Simulation summary

| compound | space group | system | functional | density of states at the Fermi level [states/eV per atom] |
|---|---|---|---|---|
| TaZr2CN2 | P3m1 | at 6 GPa | PBE | 0.283 |